Simulation summary

trigonal yttrium chromium oxide YCr2O6(11-20) (space group P-31m, No. 162), 9.8 Å thick
functional: HSE12s
ionization potential: 7.74 eV

orthorhombic InSb3S6 (space group Cmc21, No. 36), ultrathin sheet, number of layers: 1
functional: rVV10
ionization potential: 6.02 eV

orthorhombic SnGe2Se2Te(110) (space group Cmc21, No. 36), 11.4 Å thick
functional: HSE06
ionization potential: 4.70 eV

CoCl3, neutral Co vacancy in a sheet, 32-atom cell
functional: r2SCAN+rVV10
remark: doubtful: the cell isn't fully relaxed
ionization potential: 7.29 eV